| Crystal | Space group | Case | Functional | Remark | Result |
|---|---|---|---|---|---|
| F on O's site in amorphous InGaZnO4 of low density (5.53 g/cm³) | - | at an O site originally bonded to Zn at 1.98 Å, In at 2.15 Å, In at 2.40 Å, In at 2.40 Å | DD-PBE0 | a learned potential made the glass; not checked against measurements; one site in one model | O vacancy filling energy relative to ½F2 (q = 0 empty, q = +1 filled, E_F at the CBM, negative if exothermic) -3.72 eV; O vacancy filling energy relative to ½F2 (q = +2 empty, q = +1 filled, E_F at the CBM, negative if exothermic) -4.55 eV |
| thiophene adsorbed on bare RuO2(110) | - | coverage 0.85 per nm², intact | rev-vdW-DF2 | - | shortest adsorbate–surface S–Ru distance 2.42 angstrom |
| gaseous [AlH2F]2 | - | - | PBE0-D3(BJ) | - | dipole moment of the molecule, μ 0.01 D; HOMO eigenvalue -8.61 eV; computed E_LUMO − E_HOMO 7.74 eV; zero-point energy (ZPE) 90.9 kJ mol⁻¹; S° at T = 298 K 308 J/(mol K); harmonic ν̃ of the most intense IR band 722 cm⁻¹ |
| Lu3Ru | Pnma, #62 | r2SCAN structure, axes c < a < b | r2SCAN + Boltzmann transport with a constant mean free path | this method missed its lab check; the bands' parts of the mean Hall coefficient nearly cancel, so unequal scattering could change even its sign | ordinary R_H at 295 K (H ∥ a, low-field limit, negative if electron-like) -7.66 ×10⁻¹⁰ m³/C; low-field Hall coefficient R_0 for H ∥ b at T = 295 K -14.0 ×10⁻¹⁰ m³/C; ordinary part of the weak-field Hall coefficient at 295 K for H//c (R_H < 0 if electron-like) -0.612 ×10⁻¹⁰ m³/C; direction-averaged ordinary low-field Hall coefficient R_H at 295 K (negative for electrons) -7.42 ×10⁻¹⁰ m³/C |
| beta-Si3N4 | P63/m | As on Si's site, in its lowest form at each charge | DD-r2SCAN | not checked against measurements | lowest principal value of the force dipole tensor at defect charge q = -1, Fermi level at the top of the valence band (positive when it dilates the crystal) -0.1 eV; middle principal elastic dipole moment at charge -1, Fermi level at VBM (sign convention: positive expands the crystal) 4.9 eV; highest principal component of the elastic dipole tensor, P_max (charge state -1, Fermi level at the valence band maximum, positive for expansion of the host) 19.1 eV |
| rutile TiO2 with 2 Ti replaced by W, plus 1 Ti vacancy, per 8 formula units | - | lowest arrangement found, stress-free, space group C2/m, the ideal rutile cell's axes a ≤ b, single domain at 0 K and fixed strain | GGA-PBEsol | the same calculation in r2SCAN+rVV10 missed its lab check; undoped rutile TiO2 comes out much too soft | Tr(ε_static)/3 81.2; static κ along the a axis 97.8; total (electronic + ionic) dielectric constant along b 97.8; static dielectric constant along c 48.1 |
| H-transfer step from adsorbed CHOH to the Ru(0001) surface, CHOH* → COH* + H* | - | - | rev-vdW-DF2 | this method missed its lab check; the saddle is mainly another motion than the bond's breaking | forward activation barrier from the adsorbed reactant 0.18 eV |
| TiSi | Pnma, #62 | isolated [010] nanowire with a diameter of 0.45 nm, made, 4 atoms per repeat, as Ti2Si2, 300 K, current along the wire | r²SCAN | not checked against measurements; a lower magnetic state may have been missed; magnetic here, unlike the bulk, perhaps spuriously | ballistic Landauer conductance 1.96 G₀; ballistic electrical conductance divided by cross-section area 0.935 ×10¹⁵ S/m²; ballistic conductance per unit area normalised by its bulk value 3.72; ratio of electrical conductivity to that of the bulk for a common constant relaxation time 4.86; majority-spin ballistic conductance fraction G_maj/(G_maj + G_min) 49 % |